Cu_Si substitutional defect at the (101) twin boundary of MnP-type NiSi, number of solute atoms per unit GB area = 0.99 nm⁻² / DFT-r2SCAN (remark: not checked against measurements; a lower structure may exist) / segregation energy from the same sort of site in bulk NiSi (negative if bound) at the most stable site: -0.11 eV